Simulation summary

Calculations on monoclinic In₁₀SnS₁₄ in No. 6 with HSE06 yield a calculated band gap of 1.7 eV.